DFT results

We ran DFT (r2SCAN) on TiPt3 (space group Pmmn) and found that its field gradient Vzz (Ti) is 1.45 ×10²¹ V/m², its field gradient's asymmetry (Ti) is 0.12, its quadrupole coupling size (Ti) is 8.66 MHz and its highest NQR line (Ti) is 1.85 MHz.
We ran r2SCAN+rVV10 on RbCdAuS2 (space group Pcca, No. 54) and found that its field gradient Vzz (Rb) is 2.98 ×10²¹ V/m², its field gradient's asymmetry (Rb) is 0.02, its quadrupole coupling size (Rb) is 9.62 MHz, its highest NQR line (Rb) is 4.81 MHz, its field gradient Vzz (Cd) is 8.52 ×10²¹ V/m² and its field gradient's asymmetry (Cd) is 0.05.
When Sr2Ti6O13 (space group C2/m) is calculated with r2SCAN+U, the field gradient Vzz (Sr) is 5.78 ×10²¹ V/m², the field gradient's asymmetry (Sr) is 0.87, the quadrupole coupling size (Sr) is 42.6 MHz and the highest NQR line (Sr) is 6.64 MHz.
When BaSr3In3 (space group R-3m, No. 166) is calculated with DFT (r2SCAN), the field gradient Vzz (Ba) is 6.45 ×10²¹ V/m², the field gradient's asymmetry (Ba) is 0.00, the quadrupole coupling size (Ba) is 36.8 MHz, the highest NQR line (Ba) is 18.4 MHz, the field gradient Vzz (Sr) is 4.83 ×10²¹ V/m² and the field gradient's asymmetry (Sr) is 0.18.
When Ba2CaPt7B2 (space group R-3m, No. 166) is calculated with DFT (r2SCAN), the field gradient Vzz (Ba) is -2.95 ×10²¹ V/m², the field gradient's asymmetry (Ba) is 0.00, the quadrupole coupling size (Ba) is 16.8 MHz, the highest NQR line (Ba) is 8.40 MHz, the field gradient Vzz (Ca) is 3.80 ×10²¹ V/m² and the field gradient's asymmetry (Ca) is 0.00.
When LaMgZn2Si2 (space group P-3m1) is calculated with DFT (r2SCAN), the field gradient Vzz (La) is -0.77 ×10²¹ V/m², the field gradient's asymmetry (La) is 0.00, the quadrupole coupling size (La) is 3.83 MHz, the highest NQR line (La) is 0.821 MHz, the field gradient Vzz (Mg) is -0.36 ×10²¹ V/m² and the field gradient's asymmetry (Mg) is 0.00.
When TlMnScSe3 (space group Cmcm, No. 63) is calculated with r2SCAN+rVV10, the field gradient Vzz (Sc) is 1.90 ×10²¹ V/m², the field gradient's asymmetry (Sc) is 0.12, the quadrupole coupling size (Sc) is 10.1 MHz and the highest NQR line (Sc) is 2.16 MHz.
We ran DFT (r2SCAN) on GdCuOS (space group P4/nmm) and found that its field gradient Vzz (S) is -0.69 ×10²¹ V/m², its field gradient's asymmetry (S) is 0.00, its quadrupole coupling size (S) is 1.16 MHz and its highest NQR line (S) is 0.580 MHz.
We ran r2SCAN+rVV10 on Sb2OF8 (space group P2/c) and found that its field gradient Vzz (O) is 16.9 ×10²¹ V/m², its field gradient's asymmetry (O) is 0.28, its quadrupole coupling size (O) is 10.5 MHz and its highest NQR line (O) is 3.09 MHz.
We ran DFT (r2SCAN) on Li2UZr2Se6 (space group C2/m, No. 12) and found that its field gradient Vzz (Li) is 0.02 ×10²¹ V/m², its field gradient Vzz (Zr) is -1.88 ×10²¹ V/m², its field gradient's asymmetry (Zr) is 0.44, its quadrupole coupling size (Zr) is 7.98 MHz and its highest NQR line (Zr) is 2.31 MHz.
We ran r2SCAN+U on YCu3Pt4O12 (space group Im-3) and found that its field gradient Vzz (Y) is 0.00 ×10²¹ V/m², its field gradient Vzz (Cu) is -4.40 ×10²¹ V/m², its field gradient's asymmetry (Cu) is 0.86, its quadrupole coupling size (Cu) is 23.4 MHz, its highest NQR line (Cu) is 13.1 MHz and its field gradient Vzz (O) is -12.9 ×10²¹ V/m².
When K2MgPuS4 (space group P2/m) is calculated with DFT (r2SCAN), the field gradient Vzz (Mg) is 0.28 ×10²¹ V/m², the field gradient's asymmetry (Mg) is 0.36, the quadrupole coupling size (Mg) is 1.34 MHz and the highest NQR line (Mg) is 0.392 MHz.
We ran r2SCAN+rVV10 on PtC10N2H8Cl2F2 (space group P-1, No. 2) and found that its field gradient Vzz (N) is -3.76 ×10²¹ V/m², its field gradient's asymmetry (N) is 0.07, its quadrupole coupling size (N) is 1.86 MHz, its highest NQR line (N) is 1.43 MHz, its field gradient Vzz (Cl) is 20.9 ×10²¹ V/m² and its field gradient's asymmetry (Cl) is 0.12.
We ran DFT (r2SCAN) on LaRh2Pt (space group R-3m) and found that its field gradient Vzz (Rh) is -6.23 ×10²¹ V/m² and its field gradient's asymmetry (Rh) is 0.63.
When C4H6N2O7SSr (space group P-1) is calculated with r2SCAN+rVV10, the field gradient Vzz (Sr) is 1.35 ×10²¹ V/m², the field gradient's asymmetry (Sr) is 0.87, the quadrupole coupling size (Sr) is 9.93 MHz, the highest NQR line (Sr) is 1.55 MHz, the field gradient Vzz (S) is 21.9 ×10²¹ V/m² and the field gradient's asymmetry (S) is 0.34.
We ran DFT (r2SCAN) on Sc2Mg2Ru (space group I4/mmm, No. 139) and found that its field gradient Vzz (Sc) is 1.33 ×10²¹ V/m², its field gradient's asymmetry (Sc) is 0.00, its quadrupole coupling size (Sc) is 7.05 MHz, its highest NQR line (Sc) is 1.51 MHz, its field gradient Vzz (Mg) is 0.06 ×10²¹ V/m² and its field gradient's asymmetry (Mg) is 0.00.
We ran DFT (r2SCAN) on ZnGeAsP (space group I212121, No. 24) and found that its field gradient Vzz (P) is -7.37 ×10²¹ V/m² and its field gradient's asymmetry (P) is 0.77.
We ran DFT (r2SCAN) on SrGeN2 (space group I-42d) and found that its field gradient Vzz (Sr) is 8.76 ×10²¹ V/m², its field gradient's asymmetry (Sr) is 0.00, its quadrupole coupling size (Sr) is 64.6 MHz, its highest NQR line (Sr) is 10.8 MHz, its field gradient Vzz (Ge) is 4.67 ×10²¹ V/m² and its field gradient's asymmetry (Ge) is 0.00.
When Rb2SnS3 (space group C2/m, No. 12) is calculated with r2SCAN+rVV10, the field gradient Vzz (Sn) is -14.2 ×10²¹ V/m² and the field gradient's asymmetry (Sn) is 0.88.
We ran DFT (r2SCAN) on K2NbOF5 (space group I4) and found that its field gradient Vzz (K) is -1.06 ×10²¹ V/m², its field gradient's asymmetry (K) is 0.55, its quadrupole coupling size (K) is 1.54 MHz, its highest NQR line (K) is 0.811 MHz, its field gradient Vzz (Nb) is -9.58 ×10²¹ V/m² and its field gradient's asymmetry (Nb) is 0.00.
When LaRhSi (space group P213) is calculated with DFT (r2SCAN), the field gradient Vzz (La) is -0.79 ×10²¹ V/m², the field gradient's asymmetry (La) is 0.00, the quadrupole coupling size (La) is 3.95 MHz, the highest NQR line (La) is 0.847 MHz, the field gradient Vzz (Rh) is 11.4 ×10²¹ V/m² and the field gradient's asymmetry (Rh) is 0.00.
We ran DFT (r2SCAN) on Bi14O20(SeO4) (space group P1, No. 1) and found that its field gradient Vzz (Se) is -1.31 ×10²¹ V/m² and its field gradient's asymmetry (Se) is 0.36.
We ran DFT (r2SCAN) on CaNiRuGe2 (space group I-4m2, No. 119) and found that its field gradient Vzz (Ca) is -1.83 ×10²¹ V/m², its field gradient's asymmetry (Ca) is 0.00, its quadrupole coupling size (Ca) is 1.81 MHz, its highest NQR line (Ca) is 0.387 MHz, its field gradient Vzz (Ni) is -0.84 ×10²¹ V/m² and its field gradient's asymmetry (Ni) is 0.00.
When GdAgO2 (space group P63/mmc, No. 194) is calculated with DFT (r2SCAN), the field gradient Vzz (Ag) is -20.9 ×10²¹ V/m², the field gradient's asymmetry (Ag) is 0.00, the field gradient Vzz (Gd) is 24.5 ×10²¹ V/m², the field gradient's asymmetry (Gd) is 0.00, the quadrupole coupling size (Gd) is 753 MHz and the highest NQR line (Gd) is 376 MHz.
We ran DFT (r2SCAN) on Au2Zn4Sn (space group P42/mnm, No. 136) and found that its field gradient Vzz (Zn) is -5.99 ×10²¹ V/m², its field gradient's asymmetry (Zn) is 0.62, its quadrupole coupling size (Zn) is 17.7 MHz, its highest NQR line (Zn) is 4.98 MHz, its field gradient Vzz (Sn) is 11.4 ×10²¹ V/m² and its field gradient's asymmetry (Sn) is 0.56.
When LiCdPaS4 (space group Imma) is calculated with DFT (r2SCAN), the field gradient Vzz (Pa) is 22.8 ×10²¹ V/m² and the field gradient's asymmetry (Pa) is 0.30.
When Sr2PdAuP2 (space group P-6m2, No. 187) is calculated with DFT (r2SCAN), the field gradient Vzz (Sr) is -2.03 ×10²¹ V/m², the field gradient's asymmetry (Sr) is 0.00, the quadrupole coupling size (Sr) is 15.0 MHz and the highest NQR line (Sr) is 2.49 MHz.
We ran r2SCAN+rVV10 on GdPoAt (space group Pmmn) and found that its field gradient Vzz (Gd) is 4.08 ×10²¹ V/m², its field gradient's asymmetry (Gd) is 0.22, its quadrupole coupling size (Gd) is 125 MHz, its highest NQR line (Gd) is 63.1 MHz, its field gradient Vzz (Po) is 5.06 ×10²¹ V/m² and its field gradient's asymmetry (Po) is 1.
We ran r2SCAN+U on La2FeSnO6 (space group R-3, No. 148) and found that its field gradient Vzz (La) is 15.1 ×10²¹ V/m², its field gradient's asymmetry (La) is 0.00, its quadrupole coupling size (La) is 75.4 MHz, its highest NQR line (La) is 16.2 MHz, its field gradient Vzz (Fe) is -18.1 ×10²¹ V/m² and its field gradient's asymmetry (Fe) is 0.07.
When BaPdAs2 (space group Cmcm, No. 63) is calculated with DFT (r2SCAN), the field gradient Vzz (Ba) is -1.32 ×10²¹ V/m², the field gradient's asymmetry (Ba) is 0.18, the quadrupole coupling size (Ba) is 7.54 MHz and the highest NQR line (Ba) is 3.79 MHz.
We ran DFT (r2SCAN) on Y3ZnAl3 (space group C2/m, No. 12) and found that its field gradient Vzz (Zn) is 3.39 ×10²¹ V/m², its field gradient's asymmetry (Zn) is 0.36, its quadrupole coupling size (Zn) is 10.0 MHz and its highest NQR line (Zn) is 2.93 MHz.
We ran DFT (r2SCAN) on Cu2SiO3 (space group Imm2, No. 44) and found that its field gradient Vzz (Cu) is 9.13 ×10²¹ V/m², its field gradient's asymmetry (Cu) is 0.05, its quadrupole coupling size (Cu) is 48.6 MHz, its highest NQR line (Cu) is 24.3 MHz, its field gradient Vzz (Si) is 2.43 ×10²¹ V/m² and its field gradient's asymmetry (Si) is 0.75.